DFT results

We ran r2SCAN on Ga$_2$InAg$_3$ (No. 59) and found that its hyperbolic bandwidth is 0.00 eV and its mean imaginary dielectric constant ε₂ due to interband transitions at wavelengths of 800 to 2500 nm is 50.